Calculated properties

## PdPt3Ge2Si2 in Pm, No. 6
revTPSS results
density of states N(E) averaged over approximately EF ± 0.2 eV: 0.263 states/eV per atom

## SnHfSi2O8 in Immm, No. 71
RPBE results
conduction-band effective mass: 0.30 mₑ

## Si8CGe7 in C2, No. 5, (001) biaxial strain, ε = -0.75%
GGA-PBEsol results
theoretical smallest direct gap: 0.256 eV

## ZrGeO4 in Pmn21, No. 31, (100) biaxial strain, ε = +3%
GGA-PBE results
directionally averaged hole effective mass (harmonic mean): 2.067 mₑ
energy relative to the unstrained structure: 18.34 meV per atom
average in-plane normal stress (+ tensile, − compressive): 8.282 GPa

## RhCo in P-6m2, -1.2% biaxial strain in the (10-10) plane
SevenNet-l3i5 (machine-learned potential) results
energy relative to the unstrained structure: 3.725 meV per atom
average in-plane normal stress (+ tensile, − compressive): -4.064 GPa

## Ti2CSi in Pmmn, No. 59
GGA-PBE results
calculated density: 4.237 g/cm3
nearest-neighbor distance averaged over all atoms: 2.189 Å
lattice parameter a: 2.996 Å
b: 4.823 Å
c: 7.370 Å
⟨dNN⟩ (Ti site, 2-fold coordination): 2.083 Å

## Mn2CdO4 in Fddd, No. 70
MACE-MPA-0 (machine-learned potential) results
remark: doubtful
K0: 118 GPa

## Bi2InAg in C2/m, No. 12, at the lattice parameters of AgInSn2
GGA-PBE results
nearest-neighbor distance averaged over all atoms: 3.038 Å
⟨dNN⟩ (Bi site, 12-fold coordination): 3.345 Å

## GeTaCSn in Pmm2, No. 25
GGA-PBE results
remark: without LO-TO splitting
maximum zone-center phonon frequency (no LO-TO splitting): 596 cm^-1

## ScY2Zn8In in Pmm2
GGA-PBE results
calculated density: 6.231 g/cm3
nearest-neighbor distance averaged over all atoms: 2.704 Å
lattice parameter a: 4.449 Å
b: 6.710 Å
c: 7.683 Å
⟨dNN⟩ (Sc site, 14-fold coordination): 3.046 Å

## Al2NP in R3m, No. 160
LDA results
formation enthalpy: -0.8 eV/atom

## ordered Sn0.5Ge0.5Se in R-3m, No. 166, (0001) biaxial strain, ε = +1%
r²SCAN results
volume: 25 Å³ per atom

## MnNi2SnS6 in Cm, +3% biaxial strain in the (001) plane, other dimensions held
rev-vdW-DF2 results
theoretical bandgap: 0.0 eV

## VMg4N4 in P-43m, No. 215, (001) biaxial strain, ε = +2.4%
LDA results
total magnetic moment per atom: 0.1 μ_B/atom

## ordered WS1.5Se0.5 in P3m1, No. 156
revTPSS results
theoretical smallest direct gap: 1.472 eV

## SnGeInSb3Te8 in Pm, No. 6
r²SCAN results
calculated density: 6.311 g/cm3
nearest-neighbor distance averaged over all atoms: 2.937 Å
lattice parameter a: 7.347 Å
b: 4.233 Å
c: 14.53 Å
angle β between the conventional lattice vectors a and c: 99.74 deg

## MnSiN2 in Pna21, No. 33
PBE+U results
maximum atom-resolved spin moment: 4.457 Bohr magnetons

## AgInClBr in Amm2, -1.5% uniaxial strain along [100]
rev-vdW-DF2 results
theoretical bandgap: 1.0 eV

## L10 NiCo, at 15 GPa
r²SCAN results
frequency of the lowest Γ-point optical mode (negative values denote imaginary frequencies): 217.1 cm^-1

## ordered Sn0.25Si0.75C in P-43m, No. 215, +1.6% [111] uniaxial strain
HSE06@PBE results
theoretical bandgap: 2.4 eV

## IrPdSi in P-62m, No. 189
PET-OMat-S (machine-learned potential) results
frequency of the lowest Γ-point optical mode (negative values denote imaginary frequencies): 52.01 cm^-1

## Au2AgPt in P2/m, No. 10
EAM (force field) results
volume: 16 Å³ per atom

## V2Ti2WC5 in R3m, No. 160, (0001) biaxial strain, ε = +1.6%
GGA-PBEsol results
density of states N(E) averaged over approximately EF ± 0.2 eV: 0.357 states/eV per atom

## W2TiVO8 in Pmmm
PET-OMat-S (machine-learned potential) results
remark: doubtful: it relaxed to a cell whose proportions differ from the given one's by over 8%
frequency of the lowest Γ-point optical mode (negative values denote imaginary frequencies): -250.2 cm^-1